1. Pd₈PtAs₂ (P-1), neutral missing Pd atom (next to 2 As), supercell size: 33 atoms: DFT-r2SCAN largest shift of a host atom 0.252 Å
2. Al₆BP₇ (R3m), neutral P interstitial, supercell size: 42 atoms: DFT-r2SCAN (remark: doubtful: a label or description may not fit the structure that was computed) largest shift of a host atom 0.771 Å
3. NiScMg (P4/mmm), neutral interstitial O, supercell size: 24 atoms: DFT-r2SCAN largest shift of a host atom 0.137 Å
4. AlNiHf₄ (I422), neutral Al antisite on the Ni site, supercell size: 24 atoms: DFT-r2SCAN largest shift of a host atom 0.069 Å
5. HgScCsF₆ (P312), neutral F interstitial, supercell size: 27 atoms: DFT-r2SCAN largest shift of a host atom 0.902 Å
6. AgGa7 (Fm-3m), neutral H interstitial, 32-atom cell: DFT-PBEsol largest shift of a host atom 0.174 Å
7. SnGa₄Pd₃La₂ (P-4m2), neutral Ga interstitial, supercell size: 30 atoms: DFT-r2SCAN largest shift of a host atom 2.534 Å
8. ScBa₂P₂ (C2/c), neutral interstitial N, supercell size: 30 atoms: DFT-r2SCAN largest shift of a host atom 0.375 Å
9. ordered Ga₀.₇₅Al₀.₂₅Sb (P-4m2), neutral Ga interstitial, supercell size: 32 atoms: DFT-r2SCAN largest shift of a host atom 0.110 Å
10. Ca2MgZnBi4 (I-4m2), neutral O interstitial, 32-atom cell: DFT-r2SCAN largest shift of a host atom 0.663 Å
11. Al₂SrBa₂As₄ (P-1), neutral missing As atom (7-fold site), supercell size: 36 atoms: DFT-r2SCAN largest shift of a host atom 0.209 Å
12. LaSrNaBr₆ (P3), neutral Br interstitial, supercell size: 27 atoms: DFT-r2SCAN largest shift of a host atom 1.427 Å
13. Zn₆AuNi (P4/mmm), neutral interstitial O, supercell size: 32 atoms: DFT-r2SCAN (remark: doubtful: the cell's symmetry or starting geometry may have kept it from a lower structure) largest shift of a host atom 0.462 Å
14. NbCrSr₂O₆ (C2/m), neutral O interstitial, supercell size: 30 atoms: DFT-r2SCAN (remark: not the ground state) largest shift of a host atom 0.639 Å
15. GeSi₆C₆Sn (Cm), neutral Sn interstitial, supercell size: 28 atoms: DFT-r2SCAN largest shift of a host atom 1.683 Å
16. magnesium telluride (R-3m), neutral interstitial F, supercell size: 28 atoms: r2SCAN+D3(BJ) largest shift of a host atom 0.643 Å
17. RbTe (P-62m), neutral interstitial H, supercell size: 36 atoms: DFT-r2SCAN largest shift of a host atom 0.819 Å
18. ordered PbSe₀.₇₅Te₀.₂₅ (I4/mmm), neutral interstitial H, supercell size: 40 atoms: DFT-r2SCAN largest shift of a host atom 0.402 Å
19. Zn₃HgCd₃S₇ (R3m), neutral interstitial F, supercell size: 42 atoms: DFT-r2SCAN largest shift of a host atom 0.232 Å
20. NiAs-type aluminium phosphide (P6₃/mmc), neutral P interstitial, supercell size: 48 atoms: DFT-r2SCAN largest shift of a host atom 1.232 Å
21. ordered Sn₀.₂Si₀.₈C (Cm), neutral Sn interstitial, supercell size: 30 atoms: DFT-r2SCAN largest shift of a host atom 1.152 Å
22. Ag₃NaK₂C₆N₆ (P-31m), neutral K interstitial, supercell size: 54 atoms: DFT-PBEsol largest shift of a host atom 0.295 Å
23. FeHf₆Se₂ (P31m), neutral missing Hf atom (14-fold site), supercell size: 27 atoms: DFT-r2SCAN largest shift of a host atom 0.266 Å
24. Cu₅Ni₅Sc₂ (Pmmm), neutral Sc interstitial, supercell size: 24 atoms: DFT-r2SCAN largest shift of a host atom 0.634 Å